{"formula": "W2SnSeS4Te", "sg": "Cm", "xc": "rVV10", "ΔH_mix relative to W2SnS5Te (Cm) and W2SnSe5Te (Cm) [meV atom⁻¹]": 13.94}